Simulation summary

r²SCAN+rVV10 gives O/Au(111) with 13.7 O atoms nm⁻² adsorbed on the originally clean surface (simulation cell with a 0.87 nm² cross-section parallel to the surface) (remark: a rebuilt layer, which a real surface needn't reach; from a provisional projection) an average ICOHP of the intact Au–Au back bonds before surface modification, for a lifted surface Au that binds 4 added O of -0.74 eV and a bond-averaged ICOHP of the back bonds to Au left intact by the modification (modified surface, outwardly displaced surface Au bound to 4 added O) of -0.09 eV.